Calculated properties

Task: estimate the HSE06 hybrid DFT result for interstitial silver in Ta$_{2}$O$_{5}$ glass (remark: this method failed its lab check; a learned potential made the glass; the carrier often lies away from the defect).
Answer: standard deviation of the (+1/0) charge transition level above the VBM across sites 0.13 eV, standard deviation of the (0/-1) charge transition level above the VBM across sites 0.45 eV and standard deviation of the (+1/-1) charge transition level above the VBM across sites 0.17 eV

Task: estimate the HSE06 hybrid DFT result for a chromium substitutional on aluminum in Al$_{2}$O$_{3}$ glass (remark: this method failed its lab check; a learned potential made the glass; often metastable).
Answer: standard deviation of the (+3/+2) charge transition level above the VBM across sites 0.49 eV

Task: estimate the HSE06 hybrid DFT result for interstitial aluminum in SrTiO$_{3}$ glass (remark: this method failed its lab check; a learned potential made the glass; the carrier often lies away from the defect).
Answer: standard deviation of the (+3/+2) charge transition level above the VBM across sites 0.31 eV, standard deviation of the (+2/+1) charge transition level above the VBM across sites 0.17 eV and standard deviation of the (+3/+1) charge transition level above the VBM across sites 0.10 eV

Task: estimate the HSE06 hybrid DFT result for a manganese substitutional on tin in SnO$_{2}$ glass (remark: this method failed its lab check; a learned potential made the glass; often metastable).
Answer: standard deviation of the (-1/-2) charge transition level above the VBM across sites 0.49 eV